First-principles data

r²SCAN+rVV10 run on Cd2SeS [Pna21, no. 33] finished: ρ_calc = 5.23 g/cc, formation energy with respect to competing phases = 2 meV/atom, E_coh = 2.86 eV/atom
r²SCAN+rVV10 run on ScTe [P63/mmc], (10-11) surface finished: specific surface energy = 0.83 J m⁻²
r²SCAN, for the best-conducting or the mean polarisation run on Heusler ScPd2In [Fm-3m, no. 225] (remark: above a zero of ε1 at 2.12 eV that is too damped to count) finished: energy ħω_pl of the lowest plasma resonance (highest-conductivity or mean polarisation) = 11.81 eV
DFT-r2SCAN run on Ba3Ta4O12 [Im-3m, no. 229] finished: cell volume per atom = 13.9 Å³/atom
r²SCAN+rVV10 run on Pb7SCl12 [R-3, no. 148] finished: cell volume per atom = 33.1 Å³/atom
r²SCAN+rVV10 run on ZrSiTe [P4/nmm, no. 129] finished: net spin moment = 0.00 Bohr magnetons per atom
G₀W₀@r²SCAN run on Ti3Pd2 [P4/mmm, no. 123] finished: τe at 2 eV (G₀W₀) = 2.94 fs, mean free path for inelastic scattering of 2 eV electrons at the G0W0 level = 0.7 nm, mean free path for inelastic scattering of 5 eV electrons at the G0W0 level = 0.4 nm, hot-hole lifetime at 2 eV (G0W0) = 3.5 fs, hot-hole inelastic mean free path λh at 2 eV from one-shot GW = 1.7 nm
DFT-HSE06 run on Ge3AsP2 [C2/m, no. 12] finished: calculated Eg (direct) = 1.31 eV
DFT-r2SCAN run on TiMoAl6 [P4/mmm] finished: shear modulus μ = 106 GPa, Young's modulus of elasticity = 251 GPa
DFT-r2SCAN run on B2 RhAl [Pm-3m] finished: ρ_calc = 8.17 g/cc, formation energy with respect to competing phases = -177 meV/atom, E_coh = 5.68 eV/atom, electronic DOS g(EF) = 0.217 per eV per atom [lab value: density = 8.1 g/cm³ (X-ray)]
r²SCAN+rVV10 run on Ge2Se3 [R-3m, no. 166] finished: shear modulus μ = 13 GPa, Young's modulus of elasticity = 35 GPa [lab value: Ge2Se3 (amorphous): shear modulus = 8.86 GPa (glass, listed for glass transition range)]
DFT-HSE06 run on In4AsP3 [Amm2, no. 38] finished: calculated band gap Eg = 1.11 eV